DFT results

Compound & Symmetry & measured & Theory & Remark & Energy of formation [eV/atom] \\
\hline
NaLaTi2O6 & P4/mmm & - & DFT-r2SCAN & doubtful: it includes the strain energy of another functional's geometry & -3.4 \\
tetragonal Ag2 Fe1 Ge1 Te4 & I$\bar{4}$2m & Ag2 Fe1 Ge1 Te4 (phase not stated): formation enthalpy = -0.2158 eV/atom (298 K, EMF) & DFT-PBEsol & not the ground state & 0.2 \\
trigonal Cd1 Mg1 S4 Zn2 & P3m1 & - & DFT-PBEsol & - & -0.9 \\
hexagonal nickel monosilicide & P6$_{3}$/mmc & NiSi (Pnma): formation enthalpy = -0.445 eV/atom & DFT-PBE & - & 0.0 \\
SrPbTi2S6 & P4/mmm & - & DFT (LDA) & doubtful: it includes the strain energy of another functional's geometry & -1.3 \\
alpha-lead tin fluoride & - & - & rVV10 & - & -2.5 \\
rhombohedral ordered Ge$_{0.25}$Si$_{0.75}$O$_{2}$ & R3m & - & DFT-PBEsol & - & -2.5 \\
Ti8C5 & R-3m & - & WC & doubtful: it includes the strain energy of another functional's geometry & -0.8 \\